Calculated properties

CaY$_{2}$In$_{3}$ (P4/mmm) / r2SCAN / mean interband ε2 from 800 to 2500 nm: 27
Zr$_{5}$RuSb$_{3}$ (P6$_{3}$/mcm) / r2SCAN / mean interband ε2 from 800 to 2500 nm: 37
LaNi$_{3}$PdB (P6/mmm) / r2SCAN / mean interband ε2 from 800 to 2500 nm: 36
Y8CP3Se4 (R-3m) / r2SCAN / mean interband ε2 from 800 to 2500 nm: 3.5
Ca3Pd4Sb4 (Immm) / r2SCAN / mean interband ε2 from 800 to 2500 nm: 16
Nb$_{4}$ZnC$_{2}$ (Cmcm) / r2SCAN / mean interband ε2 from 800 to 2500 nm: 37
Ti2Co (Cmcm) / r2SCAN / mean interband ε2 from 800 to 2500 nm: 45
EuPd$_{2}$Cu$_{3}$ (P6/mmm) / r2SCAN / mean interband ε2 from 800 to 2500 nm: 37
ordered RhSn$_{0.75}$Si$_{0.25}$ (Pm) / r2SCAN / mean interband ε2 from 800 to 2500 nm: 19
SrRhC$_{2}$ (P4$_{1}$) / r2SCAN / mean interband ε2 from 800 to 2500 nm: 15
ScPdGe (P$\bar{6}$2m) / r2SCAN / mean interband ε2 from 800 to 2500 nm: 20
SrLaPd$_{2}$In$_{4}$ (Amm2) / r2SCAN / mean interband ε2 from 800 to 2500 nm: 33
NbV2Mo (P4/mmm) / r2SCAN / mean interband ε2 from 800 to 2500 nm: 44
Li$_{2}$Sr$_{2}$Ge$_{3}$ (Cmcm) / r2SCAN / mean interband ε2 from 800 to 2500 nm: 13
Ti2MnPt (P4/mmm) / r2SCAN / mean interband ε2 from 800 to 2500 nm: 22
YPt$_{3}$Al$_{9}$ (R32) / r2SCAN / mean interband ε2 from 800 to 2500 nm: 13